compound	space group	case	theory	remark	result
BiCuS$_{2}$ (bismuth copper sulfide)	P3m1	element: Cu, temperature: 600, vacancies: 0	PET-MAD corrected by r²SCAN, by classical dynamics	an upper limit	logarithm of the copper tracer diffusion coefficient D* (or its upper limit) in the pristine crystal at 600 K -6.75 log₁₀ of cm²/s; log σ$_{ion}$ (or upper bound) for Cu in the ideal lattice from DFT-corrected MLIP MD at T = 600 K -1.98 S/cm
TlCu$_{4}$Se$_{3}$ (thallium copper selenide)	Pnnm	element: Cu, temperature: 600, vacancies: 0	PET-MAD corrected by r²SCAN, by classical dynamics	-	logarithm of the copper tracer diffusion coefficient D* (or its upper limit) in the pristine crystal at 600 K -5.99 log₁₀ of cm²/s; Arrhenius barrier E$_{act}$ for Cu diffusion in the ideal crystal, by MD with a DFT-corrected force field 0.33 eV
Tl$_{2}$CuRhCl$_{6}$ (thallium copper rhodium chloride)	R3	element: Cu, temperature: 600, vacancies: 0	PET-MAD corrected by r²SCAN+rVV10, by classical dynamics	-	logarithm of the copper tracer diffusion coefficient D* (or its upper limit) in the pristine crystal at 600 K -4.90 log₁₀ of cm²/s; log σ$_{ion}$ (or upper bound) for Cu in the ideal lattice from DFT-corrected MLIP MD at T = 600 K -0.73 S/cm; Arrhenius barrier E$_{act}$ for Cu diffusion in the ideal crystal, by MD with a DFT-corrected force field 0.17 eV
CsCuZrBr$_{6}$ (cesium copper zirconium bromide)	P1	element: Cu, temperature: 600, vacancies: 0	PET-MAD corrected by r²SCAN+rVV10, by classical dynamics	an upper limit	logarithm of the copper tracer diffusion coefficient D* (or its upper limit) in the pristine crystal at 600 K -5.78 log₁₀ of cm²/s; log σ$_{ion}$ (or upper bound) for Cu in the ideal lattice from DFT-corrected MLIP MD at T = 600 K -1.58 S/cm